Ca2Y4HfTiP8 (space group C2/m) was studied in PET-OMAD-S (machine-learned potential), where its volume per atom equals 20.6 A^3/atom. Bi substituting for Sn (site 1 of 2) in BaSrSn2Se4 (space group P2/m) (1 in 8) was studied in r2SCAN-L (remark: doubtful: it includes the strain energy of another functional's geometry), where its ΔE_sub equals 1.02 eV.